Crystal	Symmetry	Case	Method	Remark	Result
silicon dioxide	Ibam, orthorhombic	-3.6% (010) biaxial strain, out-of-plane dimension fixed	rigid-ion Morse (force field)	-	E(ε) − E(0) 18.93 meV atom⁻¹; avg. in-plane stress (+ = tension) -7.735 GPa
magnesium carbonate	P321, trigonal	-1% strain applied along the [0001] axis	r2SCAN	-	avg. transverse strain εT 0.175 %
ZnNaKO₂	C2/c, monoclinic	-	r2SCAN	without LO-TO splitting	highest optical phonon frequency at Γ 540 1/cm
InAgAuPd	Pmmm, orthorhombic	-	PBEsol	-	electron-phonon resistivity at 300 K 9 μΩ-cm